Task: estimate the DD-PBE0 on HSE06 geometries result for Pt on Si's site next to interstitial F in diamond cubic Si (Fd-3m) (charge 0, spin 1/2, about Cs symmetry, nucleus: Si with 4 Si at 2.36 Å, 5.93 Å from the atom with the most spin, mean of 2 alike) (remark: sensitive to the k-mesh; the isotropic part lacks core polarization).
Answer: ²⁹Si isotropic hyperfine coupling constant -29.0 MHz and b(²⁹Si) (A∥ = a + 2b) -4.20 MHz

Task: estimate the DD-PBE0 on HSE06 geometries result for As on Si's site next to a vacancy of Si in alpha-quartz SiO2 (P3221) (charge 0, spin 1/2, about C1 symmetry, nucleus: Si with 4 O at 1.60 to 1.62 Å, 3.6 Å from the atom with the most spin) (remark: the isotropic part lacks core polarization).
Answer: ²⁹Si isotropic hyperfine coupling constant -0.14 MHz and b(²⁹Si) (A∥ = a + 2b) -0.30 MHz

Q: What does PBEsol on HSE06 geometries give for the (C_Si–V_Si) defect complex in β-silicon nitride (P6_3/m) (charge 0, spin 1, about C1 symmetry, nucleus: Si with 4 N at 1.70 to 1.80 Å, 1.7 Å from the atom with the most spin) (remark: the ground state is unsure; the isotropic part lacks core polarization)?
A: The ²⁹Si isotropic hyperfine coupling constant is 11.2 MHz and the b(²⁹Si) (A∥ = a + 2b) is -0.73 MHz.

Q: What does DD-PBE0 on HSE06 geometries give for the (F_C–V_C) defect complex in 4H-silicon carbide (4H polytype, charge +2, spin 1/2, on the quasi-cubic site of C and the quasi-cubic site of C, about C1 symmetry, nucleus: Si with 2 C at 2.01 to 2.04 Å and 3 Si at 2.35 to 2.65 Å, 2.65 Å from the atom with the most spin) (remark: the isotropic part lacks core polarization)?
A: The ²⁹Si isotropic hyperfine coupling constant is 75.1 MHz and the b(²⁹Si) (A∥ = a + 2b) is -8.94 MHz.